orthorhombic Ga$_4$NPAs$_2$ (Ama2, No. 40); r²SCAN (remark: doubtful: it includes the strain energy of another functional's geometry); energy relative to the I-4 order 2.709 meV/atom
orthorhombic AgCuIn$_2$Se$_4$ (Fmm2, No. 42); r²SCAN (remark: doubtful: it includes the strain energy of another functional's geometry); energy relative to the I-4 order 1.460 meV/atom
tetragonal BaSrTiSnO$_6$ (P4/nmm, No. 129); GGA-PBE (remark: doubtful: the cells may differ in a second way, such as a distortion that only some of them made, so their differences needn't come from the stated change); energy relative to the I-4 order -4.996 meV/atom
orthorhombic Ag$_2$MgGeS$_4$ (Fmm2, No. 42); GGA-PBEsol; energy relative to the I-4 order 14.78 meV/atom
CdIn2Te4 (Ama2); LDA (remark: doubtful: it includes the strain energy of another functional's geometry); energy relative to the I-4 order 14.60 meV/atom
orthorhombic ordered CuIn$_{0.5}$Ga$_{0.5}$Se$_2$ (Aem2, No. 39); GGA-PBE; energy relative to the I-4 order 28.40 meV/atom
tetragonal ordered MgSn$_{0.5}$Si$_{0.5}$N$_2$ (I-42m, No. 121); LDA; energy relative to the I-4 order 35.48 meV/atom
orthorhombic LiCuGa$_2$S$_4$ (Fmm2, No. 42); MS2 (remark: doubtful: it includes the strain energy of another functional's geometry); energy relative to the I-4 order 13.65 meV/atom
triclinic Ag$_2$ZnSiSe$_4$ (P1, No. 1); HSE (remark: doubtful: it includes the strain energy of another functional's geometry); energy relative to the I-4 order 40.80 meV/atom
orthorhombic HgGa$_2$S$_4$ (Fmm2, No. 42); PW91 (remark: doubtful: it includes the strain energy of another functional's geometry); energy relative to the I-4 order 12.58 meV/atom
orthorhombic MgGePb$_2$N$_4$ (Aem2, No. 39); r²SCAN (remark: doubtful: it includes the strain energy of another functional's geometry); energy relative to the I-4 order 15.99 meV/atom
Ag2PbGeS4 (Ama2); PET-MAD-S 1.6 (machine-learned potential); energy relative to the I-4 order 60.38 meV/atom
orthorhombic ordered In$_{0.5}$Ga$_{0.25}$Al$_{0.25}$N (Ama2, No. 40); GFN1-xTB (tight binding); energy relative to the I-4 order 24.36 meV/atom
orthorhombic ZnGa$_2$Te$_4$ (Ama2, No. 40); r2SCAN+D3(BJ) (remark: doubtful: it includes the strain energy of another functional's geometry); energy relative to the I-4 order 15.22 meV/atom
HgIn2Te4 (Aem2); r²SCAN; energy relative to the I-4 order 9.307 meV/atom
NaLiGa2Te4 (P-421m); WC (remark: doubtful: it includes the strain energy of another functional's geometry); energy relative to the I-4 order 106.1 meV/atom